Simulation summary

(111)-oriented SrTiO3/CaHfO3 perovskite superlattice, alternating 3 and 1 cation planes, zero stress by DFT (LDA) (remark: not checked against measurements) -> energy with respect to 0.75 SrTiO3 + 0.25 CaHfO3 in their perovskite phases 103.5 meV per formula unit